Task: estimate the LAK on r2SCAN geometries result for an H atom (neighbours Zn at 1.76 Å (which has 3 O), In at 1.82 Å (4 O); nearest O at 2.58 and 2.67 Å) at an O vacancy holding one H (charge +1; as H on metal; the missing O was bonded to 3 In and 1 Zn; nearest metals In at 1.8 Å, In at 2.5 Å, In at 2.8 Å, In at 2.9 Å and Zn at 3.0 Å) in amorphous InGaZnO4 of low density (5.53 g/cm³) (remark: such values missed their lab check, which had only other elements; a learned potential made the glass).
Answer: ²H quadrupole coupling constant C_Q 0.068 MHz and quadrupolar asymmetry parameter η_Q 0.26